First-principles data

r2SCAN meta-GGA run on Cr2RhIr [#25] finished: log moment slope with log volume = 1.76, hydrostatic bulk modulus = 202 GPa
r2SCAN+rVV10 run on C18H18Br2N2O2 [#2] finished: electron effective mass = 3.00 electron masses
r2SCAN meta-GGA run on Cs2RbF3 [#139] finished: distance to the next valence band = 0.00 eV
r2SCAN meta-GGA run on BaCa2Au3 [#65] finished: formation energy = -0.76 eV per atom
r2SCAN meta-GGA run on Sc2Zn2Sn [P4/mbm] finished: mean Bader basin volume (Sc) = 12.7 Å³, mean Bader basin volume (Zn) = 21.2 Å³, mean Bader basin volume (Sn) = 29.7 Å³
r2SCAN shifted to the HSE06 gap run on SrCaCoN2 [#12] finished: computed onset above band gap = 0.35 eV, onset of direct absorption at 10 per μm = 2.58 eV, direct absorption at 589 nm = 0.63 per μm, efficiency of an ideal solar cell 0.5 μm thick by direct absorption = 15.2 %
r2SCAN+rVV10 run on Rb2TaCl6 [#139] finished: energy above hull = 0.0 meV/atom, cohesive energy = 3.98 eV/atom, density = 3.80 g/cm³, formation energy with spin-orbit coupling = -1.996 eV/atom; vs experiment: Rb2TaCl6 (phase not stated): formation enthalpy -1669 kJ/mol (single crystal, 298 K)
r2SCAN+rVV10 run on Sr3SnN [#194] finished: site moments (Sn) = 0.29 μB
r2SCAN meta-GGA run on KGaP2S7 [#5] finished: volume = 24.3 Å³ per atom
r2SCAN meta-GGA run on Pd3Se4 [Fd-3m] (remark: metallic, and in good metals electrons carry most of the heat) finished: electronic thermal conductivity by Wiedemann Franz at 300 K = 13 W/(m K), bulk over shear modulus = 5.94, longitudinal sound speed = 4.05 km/s, transverse sound speed = 1.50 km/s, mean sound speed = 1.70 km/s, Debye temperature = 184 K, minimum lattice thermal conductivity = 0.52 W/(m K)
r2SCAN+rVV10 run on CeYGeCl2 [P3m1] finished: electrons per atom (filled shells, Ce 5d) = 1.8, band centre from the valence band top (filled shells, Ce 5d) = -2.98 eV, electrons per atom (filled shells, Ce 4f) = 1.2, band centre from the valence band top (filled shells, Ce 4f) = -0.13 eV, electrons per atom (filled shells, Y 4d) = 1.7, band centre from the valence band top (filled shells, Y 4d) = -2.73 eV
r2SCAN meta-GGA run on AgTi3Se6 [#148] finished: nearest neighbours (Ti–Se) = 2.56 Å, nearest neighbours (Ag–Se) = 2.78 Å